Computed values

[r2SCAN] Sc2SiO5 (I4_1/amd): in-plane electron effective mass m*ab = 0.83 m₀, electron m* (∥ c) = 0.81 m₀
[r2SCAN] Eu3GaO6 (Cmc2_1): electron m* (∥ c) = 28 m₀, electron mass parallel to the a-axis = 38 m₀
[r2SCAN+rVV10] SrCeAgSe2S (Cmcm): electron m* (∥ b) = 1.2 m₀, electron mass parallel to the a-axis = 2.0 m₀, electron m* (∥ c) = 2.9 m₀
[r2SCAN+rVV10] PdC10N2H8Br2Cl2 (P-1): effective electron mass along a direction 8° from [010] = 8.4 m₀, me* (14° from c*) = 47 m₀
[r2SCAN+U] Mg14FeAlO16 (Pmmm): electron mass parallel to the a-axis = 0.37 m₀, electron m* (∥ b) = 0.38 m₀, electron m* (∥ c) = 0.38 m₀
[r2SCAN+U+rVV10] Rb3Tl3MnCl8 (R-3m): in-plane electron effective mass m*ab = 1.5 m₀, electron m* (∥ c) = 1.2 m₀
[r2SCAN] CaCu2O3 (Cmmm): electron mass parallel to the a-axis = 1.5 m₀, electron m* (∥ b) = 1.8 m₀, electron m* (∥ c) = 22 m₀
[r2SCAN] LuCuO2 (P6_3/mmc): in-plane electron effective mass m*ab = 0.92 m₀, electron m* (∥ c) = 0.49 m₀
[r2SCAN+U] Li2Mn(CO3)(SO4) (P2_1/m): electron m* (∥ b) = 0.70 m₀, electron effective mass at 2° from the a axis = 0.75 m₀, me* (2° from c*) = 0.84 m₀
[r2SCAN] SrCaPdO3 (Imm2): electron m* (∥ b) = 0.18 m₀, electron m* (∥ c) = 3.4 m₀, electron mass parallel to the a-axis = 7.0 m₀
[r2SCAN+rVV10] RbNaCdSe2 (P3m1): in-plane electron effective mass m*ab = 0.17 m₀, electron m* (∥ c) = 0.29 m₀
[r2SCAN+U] Ca2MnTiO6 (I4/m): in-plane electron effective mass m*ab = 0.35 m₀